Computed values

compound, symmetry, method, Im ε_inter at ħω = 3 eV, Im ε_inter at ħω = 5 eV
Y2Ni4CuGa3, P-4m2, r²SCAN, 9.0, 5.8